{"formula": "PtCu₂Zn₃", "sg": "P4/mmm", "xc": "LDA", "theoretical bandgap [eV]": 0.0}
{"formula": "H₂I₃", "sg": "Fdd2", "xc": "BEEF-vdW", "remark": "doubtful: it relaxed to a cell whose proportions differ from the given one's by over 8%", "DOS within ~0.2 eV of EF [states/eV per atom]": 0.594}